{"compound": "rhombohedral Al2O3(0001)/hexagonal WS2(0001) heterostructure", "method": "r2SCAN+rVV10 with HSE06 band edges", "valence offset (film less substrate) [eV]": -1.88, "conduction offset (film less substrate) [eV]": 4.81}
{"compound": "monoclinic SrBi2O4(100) covered by tetragonal MoSi2(101)", "method": "r2SCAN+rVV10", "shortest distance across [Å]": 1.70, "interface dipole [eV]": 2.35}